1. OH-terminated amorphous Al₂O₃ (7.2 OH nm⁻²), MoCl5 adsorbed on a full inhibitor layer of methanethiol (bound by MeSH + OH* → CH3S* + H2O; 4.5 per nm²), 1.11 nm² surface unit cell, gas-phase pressure of 10 Pa: transition-state theory on optB88-vdW//r2SCAN+rVV10 (remark: not checked against measurements; one patch of a glass that a learned potential made; the slab has a lower form; with estimated vibrations) log10(θ) at adsorption-desorption equilibrium for the intact molecule, 400 °C, reactions ignored -3.8
2. a-Si₃N₄ with 4.3 NH₂/nm² and 4.3 NH/nm², tricarbonyl(trimethylenemethane)ruthenium adsorbed on a full inhibitor layer of acetic acid (bound by AcOH + NH2* → C2H3O2* + NH3; 4.3 per nm²), less one molecule per cell,, 1.16 nm² surface unit cell, gas-phase pressure of 10 Pa: transition-state theory on r2SCAN+rVV10 (remark: not checked against measurements; one patch of a glass that a learned potential made; the slab has a lower form; with estimated vibrations) log10(θ) at adsorption-desorption equilibrium for the intact molecule, 250 °C, reactions ignored -7.8
3. pristine amorphous HfO₂, MoCl5 adsorbed on a full inhibitor layer of aniline (bound by aniline → C6H6N* + H*; 1.7 per nm²), less one molecule per cell,, 1.19 nm² surface unit cell, gas-phase pressure of 10 Pa: transition-state theory on rev-vdW-DF2//r2SCAN+rVV10 (remark: not checked against measurements; one patch of a glass that a learned potential made; the reference layer relaxed to a lower form; with estimated vibrations) log10(θ) at adsorption-desorption equilibrium for the intact molecule, 400 °C, reactions ignored 0.0
4. clean copper (111) surface, tetrakis(dimethylamido)hafnium adsorbed on a full inhibitor layer of 1-hexyne (bound by BuCCH → C6H9* + ½ H2; 6.1 per nm²), less one molecule per cell,, 1.48 nm² surface unit cell, gas-phase pressure of 10 Pa: transition-state theory on r2SCAN+rVV10 (remark: not checked against measurements; the reference layer relaxed to a lower form; with estimated vibrations) log10(θ) at adsorption-desorption equilibrium for the intact molecule, 250 °C, reactions ignored -8.4
5. pristine (100) surface of TiN, bis(ethylcyclopentadienyl)ruthenium adsorbed on a full inhibitor layer of hexanethiol (bound by HexSH → C6H13S* + ½ H2; 5.6 per nm²), 1.78 nm² surface unit cell, gas-phase pressure of 10 Pa: transition-state theory on r2SCAN+rVV10 (remark: not checked against measurements; its electronic state is in doubt; with estimated vibrations) log10(θ) at adsorption-desorption equilibrium for the intact molecule, 250 °C, reactions ignored -10.6
6. clean tungsten (110) surface, tetrakis(ethylmethylamido)hafnium adsorbed on a full inhibitor layer of acetylacetone (enol) (bound by Hacac → C5H7O2* + ½ H2; 2.7 per nm²), 1.48 nm² surface unit cell, gas-phase pressure of 10 Pa: transition-state theory on r2SCAN+rVV10 (remark: not checked against measurements; with estimated vibrations) log10(θ) at adsorption-desorption equilibrium for the intact molecule, 250 °C, reactions ignored -8.8
7. clean ruthenium (0001) surface, tetrakis(dimethylamido)titanium adsorbed on a full inhibitor layer of acetic acid (bound by AcOH → C2H3O2* + ½ H2; 7.6 per nm²), 1.57 nm² surface unit cell, gas-phase pressure of 10 Pa: transition-state theory on optB88-vdW//r2SCAN+rVV10 (remark: not checked against measurements; with estimated vibrations) log10(θ) at adsorption-desorption equilibrium for the intact molecule, 250 °C, reactions ignored -8.5
8. OH-terminated amorphous SiO₂ (4.1 OH nm⁻²), H2O adsorbed on a full inhibitor layer of butylphosphonic acid (bound by BuPO3H2 + OH* → PC4H10O3* + H2O; 3.4 per nm²), 1.45 nm² surface unit cell, gas-phase pressure of 10 Pa: transition-state theory on rev-vdW-DF2//r2SCAN+rVV10 (remark: r2SCAN+rVV10 missed its lab check on layers' densities and losses; one patch of a glass that a learned potential made; the slab has a lower form) log10(θ) at adsorption-desorption equilibrium for the intact molecule, 250 °C, reactions ignored -4.0
9. dimerized Si(100)-(2×1) surface saturated with one H atom per dimer atom, aniline adsorbed, 1.18 nm² surface unit cell, gas-phase pressure of 10 Pa: transition-state theory on rev-vdW-DF2//r2SCAN+rVV10 (remark: not checked against measurements) log10(θ) at adsorption-desorption equilibrium for the intact molecule, 250 °C, reactions ignored -9.2
10. pristine C54-TiSi₂(001), MoCl5 adsorbed on a full inhibitor layer of pyridine (bound by pyridine → C5H4N* + H*; 3.8 per nm²), 1.57 nm² surface unit cell, gas-phase pressure of 10 Pa: transition-state theory on rev-vdW-DF2//r2SCAN+rVV10 (remark: not checked against measurements; the slab has a lower form; with estimated vibrations) log10(θ) at adsorption-desorption equilibrium for the intact molecule, 400 °C, reactions ignored -0.1
11. bare NiAl(110), tetrakis(dimethylamido)hafnium adsorbed on a full inhibitor layer of aniline (bound by aniline → C6H6N* + ½ H2; 4.3 per nm²), 0.92 nm² cell, gas at 10 Pa: transition-state theory on rev-vdW-DF2//r2SCAN+rVV10 (remark: not checked against measurements; with estimated vibrations) log10(θ) at adsorption-desorption equilibrium for the intact molecule, 250 °C, reactions ignored -9.6
12. hydroxylated m-ZrO₂(1̄11) with 4.5 bridging OH/nm², tricarbonyl(1,3-cyclohexadiene)ruthenium adsorbed, 1.33 nm² surface unit cell, gas-phase pressure of 10 Pa: transition-state theory on r2SCAN+rVV10 (remark: not checked against measurements) log10(θ) at adsorption-desorption equilibrium for the intact molecule, 250 °C, reactions ignored -6.7
13. dimerized Ge(100)-(2×1) surface saturated with one H atom per dimer atom, Ge2H6 adsorbed, 1.28 nm² surface unit cell, gas-phase pressure of 10 Pa: transition-state theory on r2SCAN+rVV10 (remark: not checked against measurements) log10(θ) at adsorption-desorption equilibrium for the intact molecule, 250 °C, reactions ignored -8.9
14. Ru(0001) surface covered by disordered RuO₂ with 3.8 OH/nm² (Ru native-oxide model), butylphosphonic acid adsorbed, 1.57 nm² surface unit cell, gas-phase pressure of 10 Pa: transition-state theory on rev-vdW-DF2//r2SCAN+rVV10 (remark: not checked against measurements; a lower, reacted state exists; its electronic state is in doubt; one patch of a glass that a learned potential made) log10(θ) at adsorption-desorption equilibrium for the intact molecule, 250 °C, reactions ignored -0.4
15. amorphous TiO2 with 4.1 OH per nm², tricarbonyl(cycloheptatriene)molybdenum adsorbed, 1.46 nm² cell, gas at 10 Pa: transition-state theory on r2SCAN+rVV10 (remark: not checked against measurements; one patch of a glass that a learned potential made) log10(θ) at adsorption-desorption equilibrium for the intact molecule, 250 °C, reactions ignored -4.7
16. OH-terminated amorphous Ta₂O₅ (4.7 OH nm⁻²), H2O adsorbed on a full inhibitor layer of (dimethylamino)trimethylsilane (bound by SiMe3(NMe2) + H* → SiC3H9* + C2H7N; 3.9 per nm²), 1.27 nm² surface unit cell, gas-phase pressure of 10 Pa: transition-state theory on HSE06-D3(BJ)//r2SCAN+rVV10 (remark: r2SCAN+rVV10 missed its lab check on layers' densities and losses; one patch of a glass that a learned potential made; the slab has a lower form) log10(θ) at adsorption-desorption equilibrium for the intact molecule, 250 °C, reactions ignored -6.4
17. amorphous WO3 with 4.1 OH per nm² (a model of tungsten's native oxide), carrying the product of O-H* + MoO2Cl2 → O-MoO2Cl* + HCl, H2 adsorbed, 1.46 nm² surface unit cell, gas-phase pressure of 10 Pa: transition-state theory on rev-vdW-DF2//r2SCAN+rVV10 (remark: not checked against measurements; one patch of a glass that a learned potential made; the precursor's own reaction is doubtful) log10(θ) at adsorption-desorption equilibrium for the intact molecule, 250 °C, reactions ignored -7.1
18. bare Mo(110), tetrakis(dimethylamido)hafnium adsorbed on a full inhibitor layer of butanal (bound by butanal → C4H7O* + ½ H2; 5.9 per nm²), 1.54 nm² cell, gas at 10 Pa: transition-state theory on r2SCAN+rVV10 (remark: not checked against measurements; with estimated vibrations) log10(θ) at adsorption-desorption equilibrium for the intact molecule, 250 °C, reactions ignored -10.2
19. OH-terminated a-MoO₃ (4.1 OH/nm²) as a model for molybdenum native oxide, Mo(CO)6 adsorbed, 1.46 nm² surface unit cell, gas-phase pressure of 10 Pa: transition-state theory on HSE06-D3(BJ)//r2SCAN+rVV10 (remark: not checked against measurements; one patch of a glass that a learned potential made) log10(θ) at adsorption-desorption equilibrium for the intact molecule, 250 °C, reactions ignored -7.4
20. AlN(0001), with NH2 on three in four of the top Al atoms and NH3 on the rest, carrying the product of N-H* + Mo(NtBu)2(NMe2)2 → N-Mo(NtBu)2(NMe2)* + HNMe2, H2 adsorbed, 1.00 nm² surface unit cell, gas-phase pressure of 10 Pa: transition-state theory on HSE06-D3(BJ)//r2SCAN+rVV10 (remark: not checked against measurements; the polar slab has an unscreened field; the precursor's own reaction is doubtful) log10(θ) at adsorption-desorption equilibrium for the intact molecule, 250 °C, reactions ignored -6.3
21. clean platinum (111) surface, H2 adsorbed on a full inhibitor layer of (dimethylamino)trimethylsilane (bound by SiMe3(NMe2) → SiC5H14N* + ½ H2; 1.8 per nm²), 1.67 nm² surface unit cell, gas-phase pressure of 10 Pa: transition-state theory on r2SCAN+rVV10 (remark: this method missed its lab check on layers' densities and losses) log10(θ) at adsorption-desorption equilibrium for the intact molecule, 250 °C, reactions ignored -8.8